* ζ′-Au$_{5}$Sn: GGA-PBE density of electronic states g(E) within roughly 0.2 eV on either side of the Fermi level 0.287 states/eV per atom
* ordered AlTe$_{0.25}$Se$_{0.25}$S$_{0.5}$ (space group P3m1), -1.5% strain applied along the [1$\bar{1}$00] axis: PBE+D3(BJ) average volume per atom 24 A^3/atom
* In$_{2}$AlN$_{3}$ (space group P$\bar{3}$m1), external pressure of 8 GPa: HSE06@PBE computed E$_{gap}$ 2.2 eV
* CuAuTe (space group Cmcm): GGA-PBE (remark: doubtful: it relaxed to a cell whose proportions differ from the given one's by over 8%) average volume per atom 24 A^3/atom
* BaCa2PbO (space group P4/mmm), +1% biaxial strain in the (100) plane, other dimensions held: HSE computed E$_{gap}$ 0.0 eV
* L12 Cu$_{3}$Ag (space group Pm$\bar{3}$m): TPSS ΔH$_{f}$ 0.1 eV per atom
* ordered Cs$_{0.5}$Rb$_{0.5}$AlBr$_{0.5}$Cl$_{2.5}$ (space group Imm2): DFT-LDA ΔH$_{f}$ -1.7 eV per atom
* rock-salt copper(I) iodide: PBE+D3(BJ) ρ 7.039 g cm⁻³, mean NN distance 2.822 Å, a-axis length 5.643 Å, min. NN distance for Cu 2.822 Å; vs experimental value: CuI (marshite, F-43m): density 5.63 g/cm³
* scandium niobate (space group P$\bar{4}$m2): GGA-PBE average volume per atom 11 A^3/atom
* Ti$_{3}$MoRuCo (space group P4mm), +1% (001) biaxial strain, out-of-plane dimension fixed: RPBE magnetic moment per atom 0.1 Bohr magnetons per atom
* Ga$_{2}$AlAs$_{3}$ (space group Cc): PET-OMAD-S (machine-learned potential) bulk modulus B$_{0}$ 65 GPa
* ordered NbAs$_{0.5}$P$_{0.5}$ (space group Imm2), uniaxial ε_[010] = +3%, ε$_{⊥}$ = 0: optB88-vdW computed E$_{gap}$ 0.0 eV